Calculated properties

Formula; Space group; Case; Functional; Remark; ¹³C hyperfine tensor eigenvalue with the smallest absolute value [MHz]; ¹³C hyperfine tensor eigenvalue with the second-largest absolute value [MHz]; ¹³C hyperfine tensor eigenvalue with the largest absolute value [MHz]; Part of the ¹³C hyperfine constant a_iso due to core-electron spin polarization [MHz]
4H-SiC; P63mc; vacancy of Si, 4H polytype, charge -2, spin 1, on the quasi-cubic site of Si, about Cs symmetry, nucleus: C with 3 Si at 1.83 Å, with the most spin; DFT-HSE06; not fully relaxed; 34.7; 35.2; 112; -29.4